Simulation summary

r2SCAN+rVV10 gives LiAlGe2As4 (I-4) an average volume per atom of 22.5 Å3/atom. r²SCAN gives monoclinic Nb3U (P2_1/m) an average volume per atom of 18.6 Å3/atom. r2SCAN+rVV10 predicts that monoclinic BiY2O5 (P2_1) has an average volume per atom of 14.4 Å3/atom. r²SCAN predicts that orthorhombic Pd3CoCa5LiN2 (Pmm2) has an average volume per atom of 18.6 Å3/atom.